Compound; System; Theory; Remark; σ_ion (total, electron impact, 200 eV) [Å²]; σ_ion (total, electron impact, 500 eV) [Å²]; σ_ion (total, electron impact, 1000 eV) [Å²]
gaseous AlHCl2; name: dichlorohydridoaluminium; binary-encounter-Bethe (BEB) theory on G0W0 levels//ωB97X-D3(BJ); not checked against measurements; 7.03; 3.96; 2.35
gaseous SnF2(OH)2; name: difluorodihydroxotin; binary-encounter-Bethe (BEB) theory on G0W0 levels//ωB97X-D3(BJ); not checked against measurements; 8.06; 5.13; 3.22
gaseous WO2H2; name: dihydridodioxotungsten; binary-encounter-Bethe (BEB) theory on G0W0 levels//ωB97X-D3(BJ); not checked against measurements; 6.90; 4.24; 2.62